Computed values

formula & space group & case & method & result \\
\hline
AgC6 & P6/mmm & - & GFN1-xTB (tight binding) & volume 13.3 Å³ per atom \\
NiCoMn$_2$ & Pmmm, no. 47 & (001) biaxial strain, ε = -1.5% & PET-OMat-S (machine-learned potential) & energy relative to the unstrained cell 7.506 meV/atom; mean in-plane stress, positive in tension -7.958 GPa \\